Compound; Symmetry; Method; Result; experiment
TlScO2; R-3m; r²SCAN+rVV10; "ρ_calc 8.11 g cm⁻³; formation energy ΔEcp relative to the most competing phases 91 meV per atom; cohesive energy 5.68 eV per atom"; -
B₂F₂O₃Sn; P31m, No. 157; r²SCAN+rVV10; "ρ_calc 4.60 g cm⁻³; formation energy ΔEcp relative to the most competing phases -32 meV per atom; cohesive energy 5.87 eV per atom"; -
SbOI (antimonyl iodide); P4/nmm, No. 129; vdW-DF3-opt2; "ρ_calc 6.33 g cm⁻³; formation energy ΔEcp relative to the most competing phases 17 meV per atom"; -
C₃NbTi₂; P6₃/mmc, No. 194; DFT (r2SCAN); "ρ_calc 5.92 g cm⁻³; cohesive energy 7.29 eV per atom; DOS at the Fermi level 0.389 per eV per atom"; -
BaHNSr; R3̄m, No. 166; r²SCAN+rVV10; "ρ_calc 4.71 g cm⁻³; formation energy ΔEcp relative to the most competing phases 19 meV per atom; cohesive energy 3.58 eV per atom"; -
B₂Co₂Sm; I4/mmm, No. 139; DFT (r2SCAN); "ρ_calc 7.84 g cm⁻³; formation energy ΔEcp relative to the most competing phases -51 meV per atom; DOS at the Fermi level 0.33 per eV per atom"; -
Cd₂LaNaO₄; C2/c, No. 15; DFT (r2SCAN); "ρ_calc 6.59 g cm⁻³; formation energy ΔEcp relative to the most competing phases 24 meV per atom; cohesive energy 4.36 eV per atom"; -
NaNdPb₂S₄; Cmmm, No. 65; r²SCAN+rVV10; "ρ_calc 5.82 g cm⁻³; formation energy ΔEcp relative to the most competing phases 0 meV per atom"; -
AcBiRh; F4̄3m, No. 216; r²SCAN+rVV10; "ρ_calc 10.45 g cm⁻³; cohesive energy 4.77 eV per atom; DOS at the Fermi level 1.456 per eV per atom"; -
LuBO₃ (lutetium borate); C2/m, No. 12; DFT (r2SCAN); "ρ_calc 6.18 g cm⁻³; formation energy ΔEcp relative to the most competing phases 73 meV per atom; cohesive energy 7.07 eV per atom"; LuBO3 (phase not stated): density = 6.9 g/cm³
Cl₇Hf₂; C2, No. 5; r²SCAN+rVV10; "ρ_calc 3.77 g cm⁻³; formation energy ΔEcp relative to the most competing phases 37 meV per atom; cohesive energy 4.59 eV per atom"; -
ZnSeO4; I-4; DFT (r2SCAN); "ρ_calc 3.45 g cm⁻³; formation energy ΔEcp relative to the most competing phases 27 meV per atom; cohesive energy 3.57 eV per atom"; -
CdI2-type titanium dibromide; P3̄m1, No. 164; rev-vdW-DF2; "ρ_calc 4.71 g cm⁻³; DOS at the Fermi level 0.67 per eV per atom"; density = 4.66 g/cm³ (CdI2 type, X-ray diffraction)
CuPSe₃; P3̄1m, No. 162; DFT (r2SCAN); "ρ_calc 4.79 g cm⁻³; cohesive energy 3.10 eV per atom; DOS at the Fermi level 0.44 per eV per atom"; -
LaPbSbTe; P4/mmm, No. 123; r²SCAN+rVV10; "ρ_calc 7.13 g cm⁻³; cohesive energy 4.17 eV per atom; DOS at the Fermi level 0.019 per eV per atom"; -
TaO₂F (tantalum dioxyfluoride); Cc, No. 9; DFT (r2SCAN); "ρ_calc 6.52 g cm⁻³; cohesive energy 6.87 eV per atom"; -